First-principles data

| crystal | space group | functional | result |
|---|---|---|---|
| WRe$_{8}$C (tungsten rhenium carbide) | P3m1, no. 156 | r²SCAN | incompressibility 382 GPa |
| Sc$_{6}$O$_{5}$N | C2/m, no. 12 | r²SCAN | ρ 4.55 g cm⁻³; formation energy ΔE$_{cp}$ relative to the most competing phases 46 meV per atom; cohesive energy per atom 6.62 eV/atom; DOS at the Fermi level 0.33 per eV per atom |